First-principles data

crystal & symmetry & system & method & remark & result \\
\hline
B2 VRu & Pm-3m & - & r²SCAN & - & root mean square Fermi velocity 4.92 10⁵ m/s \\
Cd₂Si₃Se₇S & P1 & - & r²SCAN & - & bulk modulus 31 GPa \\
Cd₂Hg₂GeS₆ & Cc & temperature: 300 & r²SCAN+rVV10 & - & r2SCAN Boltzmann-transport lattice thermal conductivity κl along the best-conducting direction at 300 K 0.71 W m-1 K-1; isotope-pure κph at T = 300 K, averaged over directions (BTE, r2SCAN) 0.61 W m-1 K-1; four-phonon contribution to the total scattering rate of heat-carrying phonons at 300 K (BTE, r2SCAN) 25.5 %; κ-weighted median phonon MFP (r2SCAN, BTE, 300 K) 36.5 nm; κL along a at 300 K (BTE, r2SCAN) 0.68 W m-1 K-1; κph(300 K) parallel to b from the Peierls–Boltzmann equation at the r²SCAN level 0.47 W m-1 K-1 \\
Al₂Be₁₂Mg₃N₁₂ & P3̄1m & - & HSE06 & - & computed bandgap 5.56 eV \\
Mg3GaO & Pm-3m & (210) surface & GGA-PBEsol & - & workfunction 3.54 eV \\
V₆Ti₄TlCsO₂₄ & R3̄ & temperature: 300 & r²SCAN & - & r2SCAN Boltzmann-transport lattice thermal conductivity κl along the best-conducting direction at 300 K 1.30 W m-1 K-1; isotope-pure κph at T = 300 K, averaged over directions (BTE, r2SCAN) 1.26 W m-1 K-1; four-phonon contribution to the total scattering rate of heat-carrying phonons at 300 K (BTE, r2SCAN) 23.9 %; κ-weighted median phonon MFP (r2SCAN, BTE, 300 K) 0.9 nm; κL along a at 300 K (BTE, r2SCAN) 1.23 W m-1 K-1; κph(300 K) parallel to b from the Peierls–Boltzmann equation at the r²SCAN level 1.23 W m-1 K-1 \\
Ge₃TeSe₂ & Pnma & - & r²SCAN+rVV10 & - & heat of formation -0.13 eV per atom \\
Ga₂Ca₃Si₃O₁₂ garnet & - & - & r²SCAN & - & electronic contribution to the dielectric constant from r2SCAN 3.22 \\
InZnPS & R3m & - & HSE06 & - & computed Eg (direct) 1.70 eV \\
Sc₂Zn₄AgNaO₈ & P6₃/mmc & - & r²SCAN & - & bulk modulus 134 GPa \\
PbLa₂Se & P4/mmm & wavelength: 633, thickness: 10 & r²SCAN & - & smallest principal plasma frequency ħω_p 2.07 eV; principal plasma energy ratio ħω_p,mid/ħω_p,max 1; optical reflectivity at a wavelength of 633 nm 34 %; −ε1/ε2 at 633 nm 0.00; L* 64; a* 1 \\
ZnSc₃O & Pm3̄m & - & GGA-PBEsol & - & computed bandgap 0.00 eV \\
NaSbTeSe & R3m & - & HSE06 & - & computed Eg (direct) 1.61 eV \\
Al₆TaHf & I4mm & - & r²SCAN & - & smallest unscreened plasma frequency for any polarisation direction 3.57 eV; largest principal value of the plasma frequency tensor 4.95 eV; plasma frequency along the a axis 4.95 eV; plasma frequency for light polarized along b 4.95 eV; plasma frequency ωp along c 3.57 eV; root mean square Fermi velocity 6.42 10⁵ m/s \\
ScWC2 & P63/mmc & - & r²SCAN & - & volume per atom 11.1 Å3/atom \\
As₁₀S₁₂O₁₂ & R3̄m & (112̄3) slab & r²SCAN+rVV10 & perhaps lowered by a distortion & surface energy per unit area 0.09 J/m^2 \\
IrLaCa₂Ba & P4/mmm & - & r²SCAN & - & principal plasma energy ratio ħω_p,mid/ħω_p,max 0.97; solar absorptivity of a planar surface 43 %; luminous transmittance in daylight (10 nm film) 38 %; −ε1/ε2 at 633 nm 0.40; optical reflectivity at a wavelength of 633 nm 59 %; difference in %R between polarizations (λ = 633 nm) 1 points \\
Y₂O₂S (yttrium oxysulfide) & Immm & - & r²SCAN & - & bulk modulus 103 GPa \\
Ga₃InAu₄O₈ & P6₃/mmc & temperature: 300, grain: 50 & r²SCAN & - & r2SCAN Boltzmann-transport lattice thermal conductivity κl along the best-conducting direction at 300 K 15.27 W m-1 K-1; isotope-pure κph at T = 300 K, averaged over directions (BTE, r2SCAN) 12.35 W m-1 K-1; four-phonon contribution to the total scattering rate of heat-carrying phonons at 300 K (BTE, r2SCAN) 13.9 %; κ-weighted median phonon MFP (r2SCAN, BTE, 300 K) 84.8 nm; κL along a at 300 K (BTE, r2SCAN) 10.64 W m-1 K-1; κph(300 K) parallel to b from the Peierls–Boltzmann equation at the r²SCAN level 10.64 W m-1 K-1 \\
GeSi₄C₅ & Imm2 & - & DD-RSH-CAM with spin-orbit coupling & - & computed bandgap 2.37 eV \\
W₂LiO₄I₂Br₃ & P1̄ & (100) slab & r²SCAN+rVV10 & - & surface energy per unit area 0.10 J/m^2 \\
hexagonal indium nitride & - & gap: own, wavelength: 193, period: 100, width: 30, height: 150 & Meep, on r²SCAN & - & wire-grid PER at 193 nm 25.8 dB; 193 nm transmittance as a wire-grid polarizer 32 % \\
NaGdTi2O6 & Cmcm & - & HSE06, on the structure from r²SCAN, of the electrons alone, at long wavelengths & - & double refraction 0.117; refractive index (RI) 2.272 \\
CoFe₂Mn & F4̄3m & (331) slab & r²SCAN & - & surface energy per unit area 2.31 J/m^2 \\